Calculated properties

r2SCAN+rVV10 run on Ag₂S (#129) finished: E_hull = 34 meV per atom, cohesive energy Ec = 3.21 eV atom⁻¹, ρ = 6.37 g/cc; vs measured: Ag2S (P21/c): cohesive energy = 3.03 eV per atom (heats of formation); Ag2S (α, monoclinic, P21/c): density = 7.23 g/cm³